crystal	space group	method	result
orthorhombic KCuCm$_{2}$Se$_{4}$	Cmcm, orthorhombic	r2SCAN+rVV10	principal component of the electric field gradient at the potassium site 0.63 ×10²¹ V/m²; quadrupole asymmetry parameter for potassium 0.01; magnitude of e²qQ/h at the K site 0.924 MHz; K NQR frequency ν$_{NQR}$ (highest line) 0.462 MHz; principal component of the electric field gradient at the copper site 2.19 ×10²¹ V/m²; quadrupole asymmetry parameter for copper 0.89
CrMn2Zn	P4/mmm	r2SCAN meta-GGA	average net Bader charge per Cr atom 0.15 e; average net Bader charge per Mn atom 0.15 e; average net Bader charge per Zn atom -0.44 e
tetragonal Pt$_{12}$Ga$_{3}$Sb	P4/mmm, tetragonal	r2SCAN meta-GGA	abs. cross section per particle volume (small sphere in water, 400–700 nm) 8.4 μm²/μm³; abs. cross section per particle volume (small sphere in water, 700–1350 nm) 2.1 μm²/μm³
orthorhombic ZrPdAu$_{2}$	Pmmn, orthorhombic	r2SCAN meta-GGA	density of states at the Fermi level 0.43 per eV per atom
Hf4RuRh3	P4/mmm	r2SCAN meta-GGA	volume 17.1 Å³ per atom
monoclinic LaY$_{2}$ZrN$_{4}$	P2/m, monoclinic	r2SCAN meta-GGA	C$_{11}$ 331 GPa; C$_{12}$ 92.7 GPa; C$_{13}$ 98.7 GPa; C$_{22}$ 323 GPa; C$_{23}$ 106 GPa; C$_{33}$ 349 GPa
C12H12N4	C2/c	r2SCAN+rVV10	ΔE(VB1–VB2) 0.26 eV
tetragonal Pd$_{12}$Bi$_{3}$Sb	P4/mmm, tetragonal	r2SCAN meta-GGA	reflectance (λ = 450 nm) 63 %; reflectance (λ = 550 nm) 65 %; reflectance (λ = 633 nm) 66 %; reflectance (λ = 650 nm) 66 %
tetragonal Zr$_{2}$PdCu	P4/mmm, tetragonal	r2SCAN meta-GGA	net magnetic moment μ 0.00 μ_B/atom
Ni3Pd3Pt2	Immm	r2SCAN meta-GGA	ρλ product along the least favorable axis 8.41 ×10⁻¹⁶ Ω m²; spin polarization P of the electric current 13 %
rhombohedral BaSc$_{2}$Ni$_{9}$	R$\bar{3}$m, rhombohedral	r2SCAN meta-GGA	logarithmic derivative of the magnetic moment with respect to volume 2.81; bulk modulus under hydrostatic loading 133 GPa
monoclinic Ca$_{2}$Rh$_{2}$Ga$_{3}$	C2/m, monoclinic	r2SCAN meta-GGA	C$_{44}$ 80.0 GPa; C$_{55}$ 39.7 GPa; C$_{66}$ 29.8 GPa; C$_{15}$ -3.1 GPa; C$_{25}$ 10.1 GPa; C$_{35}$ 26.3 GPa
tetragonal In$_{2}$MoO$_{6}$	P4$_{2}$/mnm, tetragonal	r2SCAN meta-GGA	compression modulus 189 GPa
rhombohedral C$_{8}$H$_{18}$F$_{6}$O$_{6}$P$_{2}$S$_{2}$	R$\bar{3}$m, rhombohedral	r2SCAN+rVV10	electron density-of-states effective mass 7.3 m₀; N$_{C}$ (300 K) 5e+20 cm^-3; spacing of the two lowest CBs 0.00 eV; hole effective mass 32 m₀; hole density-of-states effective mass 17 m₀; N$_{v}$ at 300 K 1.7e+21 cm^-3
Pb6Se5S	C2/m	r2SCAN+rVV10	average Bader volume per Pb atom 25.5 Å3; average Bader volume per Se atom 32.0 Å3; average Bader volume per S atom 28.9 Å3
monoclinic KNaCoCl$_{4}$	P2$_{1}$/m, monoclinic	r2SCAN+U+rVV10 shifted to the HSE06 gap	b-axis refractive index at 589 nm 1.65; refractive index at 589 nm at 11° to the c axis 1.66; n (λ = 589 nm, E at 29° to a) 1.67
Pd2Cu2AgAu2	C2/m	r2SCAN meta-GGA	real part of the dielectric function at 633 nm -8.2; dielectric loss factor ε″ at 633 nm wavelength 14
Rb3Tl3PbCl8	R-3m	r2SCAN shifted to the HSE06 gap + SOC	long-wavelength refractive index 1.80; ε$_{∞}$ 3.24; n(589 nm) 1.85; birefringence in the long-wavelength limit 0.012; refractive-index anisotropy at 589 nm 0.015; V-number 22
C16H15ClN2O	P-1	r2SCAN+rVV10	m$_{e}$* along [111] 1.2 m₀; effective electron mass at 10° to the [1$\bar{1}$1] direction 21 m₀
rhombohedral Y$_{2}$SbTe	R$\bar{3}$m, rhombohedral	r2SCAN+rVV10	modulus of rigidity 38.6 GPa; Young's modulus 96.8 GPa; negative ratio of transverse to axial strain 0.25; D$_{calc}$ 6.05 g/cm³; bulk modulus under hydrostatic loading 65.7 GPa; A$_{U}$ 1.6
tetragonal TiPd$_{6}$Pt	P4/mmm, tetragonal	r2SCAN meta-GGA	compression modulus 201 GPa
cubic ScMgZrIr	F$\bar{4}$3m, cubic	r2SCAN meta-GGA	CIE 1976 lightness 69; CIE a* 3; CIE b* 3; metric chroma C*$_{ab}$ 4
orthorhombic MgAl$_{3}$SiO$_{6}$(BO$_{3}$)	Pnma, orthorhombic	HSE06 hybrid DFT	computed smallest valence-to-conduction band separation at the same k-point 6.75 eV; computed fundamental gap including spin–orbit effects 6.75 eV
Mg2SbH	P21/m	r2SCAN meta-GGA	average net Bader charge per Mg atom 1.60 e; average net Bader charge per Sb atom -2.33 e; average net Bader charge per H atom -0.87 e